Calculated properties

| Compound | Space group | System | Method | Theoretical band gap [eV] |
|---|---|---|---|---|
| ordered ZnS<sub>0.75</sub>Te<sub>0.25</sub> | R3m, rhombohedral | (11-20) facet, d<sub>slab</sub> = 3.9 Å | r²SCAN+D3(BJ)-ATM | 3.23 |